Simulation summary

r²SCAN+rVV10 predicts that the reaction BH2* → BH* + H* (decomposition of an adsorbed fragment; the group's H moves to a surface Ge atom that is bonded to its site, and its B atom bonds to a surface Ge atom that is bonded to its site) at neighbouring atoms of two dimers in one row (Ge-BH2 and Ge-H) on Ge(001)-(2×1), bare except at the reaction site (2.56 nm² supercell) (remark: this method missed its lab check on barriers; other bonds change too; the surface rearranged as it relaxed) has a reaction barrier referenced to the starting point of the path of 1.38 eV and an activation energy for the back reaction of 0.58 eV.
PBEsol ΔSCF on r²SCAN+rVV10 geometries gives a surface Rh atom (bonded to 9 Rh, and to Mg of the adsorbate; level with the adsorbate-free surface's top heavy atom; one of 2 alike) beside intact adsorbed MgCp2 on bare Rh(111) surface (surface coverage 1.01 nm⁻²) (remark: its lab check passed, but had no case like this; partly dissociated, with a bond stretched by over 18%; at best metastable, as a reacted form is lower) a Rh 3d5/2 binding energy (referenced to the Fermi level, calibrated to one measured line) of 306.72 eV and a ΔE_B(Rh 3d5/2) relative to the substrate line of -0.50 eV.